Simulation summary

We ran RPBE//rev-vdW-DF2 on the reaction Ni(CH2CHCH2)2* → Ni(CH2CHCH2)* + CH2CHCH2* on Al/Ni-terminated NiAl(110) precovered with 6.4 CH3 per nm² (cell cross-section 0.94 nm^2) (remark: the barrier may be far too high, as the path may not begin at the reactant's lowest pose; the layer rearranges into a higher form than its reference, and a lower one may exist) and found that its transition-state energy referenced to the vapour-phase reactant is 2.73 eV. When the reaction HCOOH* → CHOH* + O* on Ru(10-15) precovered with 1.8 (Cp) per nm² (1.69 nm² cell) is calculated with r²SCAN+rVV10//rev-vdW-DF2 (remark: the same calculation in rev-vdW-DF2 missed its lab check on clean surfaces' barriers; any barrier to entering the layer is left out), the transition-state energy referenced to the vapour-phase reactant is -0.60 eV. We ran RPBE//rev-vdW-DF2 on the reaction Ru(acac)3* → Ru(acac)2* + acac* on Al-terminated RuAl(100) precovered with 4.3 C2H5 per nm² (1.61 nm² cell, acac: acetylacetonate) (remark: a lower path may have been missed; only an estimate, as no saddle converged) and found that its transition-state energy referenced to the vapour-phase reactant is 6.32 eV. When the reaction Sc(MeCp)3* → Sc(MeCp)2* + (MeCp)* on Al/Sc-terminated Al3Sc(111) precovered with 6.9 CH3 per nm² (cell cross-section 2.03 nm^2) is calculated with RPBE//rev-vdW-DF2 (remark: only an estimate, as no saddle converged), the transition-state energy referenced to the vapour-phase reactant is 3.37 eV. When Ir(acac)(CO)2(ads) → Ir(CH3C(O)CC(CH3)O)(CO)2(ads) + H(ads) on Ir(111) at a preadsorbed Zn coverage of 15.5 nm⁻² (1.61 nm² cell, acac: acetylacetonate) is calculated with RPBE//rev-vdW-DF2, the transition-state energy referenced to the vapour-phase reactant is 4.20 eV. We ran optB88-vdW//rev-vdW-DF2 on the elementary step SiH2Cl2* → SiH2Cl* + Cl* on the Si termination of TaSi2(10-12) at 17.7 nm⁻² Ta precoverage (cell cross-section 1.53 nm^2) (remark: the same calculation in rev-vdW-DF2 missed its lab check on clean surfaces' barriers; the layer has a lower arrangement that the search missed; the surface itself rearranges; further bonds break past the saddle) and found that its transition-state energy referenced to the vapour-phase reactant is -3.45 eV. When the reaction MoCp(CO)2(NO)* → Mo(cyclo[CCHCHCHCH])(CO)2(NO)* + H* on Mo(110) precovered with 6.8 O per nm² (cell cross-section 1.75 nm^2) is calculated with r²SCAN+rVV10//rev-vdW-DF2 (remark: the same calculation in rev-vdW-DF2 missed its lab check on clean surfaces' barriers; the barrier may be too high, as the path starts above the reactants' lowest state), the transition-state energy referenced to the vapour-phase reactant is -4.12 eV and the change in apparent activation energy relative to the clean surface, both measured from the gas phase is 0.59 eV. We ran RPBE//rev-vdW-DF2 on the splitting of surface-bound Si3H8 into adsorbed SiH3SiH2SiH2 and one hydrogen adatom on the silicon-terminated (112) face of tetragonal MoSi2 precovered with 5.6 iodine atoms per square nanometer (cell cross-section 1.24 nm^2) (remark: the barrier may be far too high, as the path may not begin at the reactant's lowest pose; the surface itself rearranges; the layer rearranges into a higher form than its reference, and a lower one may exist; the search may have missed a lower arrangement of the layer) and found that its transition-state energy referenced to the vapour-phase reactant is 2.48 eV.